Formula; System; Method; Remark; E(0/-1) − E_V, with E_V of amorphous SiO2 [eV]; Trap depth below the conduction band of amorphous SiO2, 0/-1 transition [eV]
extra hydrogen atom in an interstitial position near the SiO2/SiC(1-100) boundary (4H polytype); 2.0 Å into the 4H-SiC from interface 1, bonded to 1 C + 1 Si at charge +1, bonded to 1 C at charge -1; HSE06; "one site in one model; a metastable level; this method missed its lab check"; 3.70; 3.77
interstitial H near the interface of SiO2 on Si(111); 2.0 Å into the amorphous SiO2 from interface 2, bonded to 1 O at charge +1, bonded to 1 H at charge -1; HSE06; "one site in one model; the defect moves or rebonds away from this site; this method missed its lab check"; 4.64; 2.84